Sb diffusing along the (11-21)[1-100] STGB of hcp Ru was studied in DFT-PBEsol (remark: the same calculation in r2SCAN missed its lab check), where its relative energy of substitutional Sb, referenced to the most stable Sb state there equals 0.00 eV and its energy of the Sb–vacancy complex on Ru sites above the most stable Sb configuration there equals 1.39 eV.